Calculated properties

Q: What does SevenNet-l3i5 (machine-learned potential) give for SrCuMnSe₃(010) (P2₁/m) (7.8 Å thick)?
A: The surface energy γ is 0.33 J m⁻².

Q: What does PBEsol+DMFT give for Ti2CrIr (P4/mmm)?
A: The largest long-lived d-shell local moment in the paramagnetic state is 0.564 μ_B and the max. instantaneous d moment is 2.059 μ_B.

Task: estimate the HSE12s result for Zr₆PdIn(100) (I4/mmm) (4.4 Å thick).
Answer: E_vac − E_F 3.94 eV

Task: estimate the HSE06 result for TiIrCoAl(110) (P4mm) (8.5 Å thick).
Answer: E_vac − E_F 4.79 eV